TiSiO4 (Cmmm) (on the lattice of SnSiO4) was studied in HSE06 hybrid DFT, where its calculated Eg equals 2.44 eV.

Within WC, BaPbZr2O6 (Amm2) is found to have a calculated Eg of 3.24 eV.

Within WC, InAl2As3 (P3m1) is found to have a calculated Eg of 0.82 eV.

B2NP (Cmm2) (under an applied pressure of 4.5 GPa) was studied in r2SCAN meta-GGA, where its calculated Eg equals 0.00 eV.

AuCu5I6 (P3m1) (+2% biaxial strain in the (11-20) plane, other dimensions held) was studied in GGA-PBEsol, where its calculated Eg equals 0.66 eV.

ScAlGa6O12 (P1) ((001) plane strained biaxially by +1.5%, remaining dimensions unchanged) was studied in r2SCAN meta-GGA, where its calculated Eg equals 2.91 eV.

Within HSE06@PBE, InBN2 (R3m) (at 4 GPa) is found to have a calculated Eg of 1.85 eV.

Sr2HfZrO6 (Amm2) was studied in HSE06@PBE, where its calculated Eg equals 5.39 eV.

A sheet of GaS was studied in HSE06 hybrid DFT, where its calculated Eg equals 3.30 eV.

MoReS3Se (Pm) ((001) plane strained biaxially by +3%, remaining dimensions unchanged) was studied in PBE+D3(BJ), where its calculated Eg equals 0.00 eV.

ferroelectric LiNbO3 (R3c) was studied in revPBE, where its calculated Eg equals 3.53 eV. Measurements on it find a band gap of 4.0 eV (trigonal).

AuCu3-type YSn3 (Pm-3m) (-3.6% uniaxial strain along [111]) was studied in GGA-PBEsol, where its calculated Eg equals 0.00 eV.

Within GGA-PBE, Y2TaNbO8 (C2) (+2.25% (010) biaxial strain) is found to have a calculated Eg of 3.71 eV.

Sc2InN3 (P-3m1) (+1% (0001) biaxial strain) was studied in GW (G₀W₀@PBE), where its calculated Eg equals 2.12 eV.

Within PBE0@PBE, YInGa2N4 (I-4) is found to have a calculated Eg of 3.02 eV.

Within HSE06@PBE, MgHgZnTe3 (Cm) (on the lattice of CdHgZnTe3) is found to have a calculated Eg of 1.51 eV.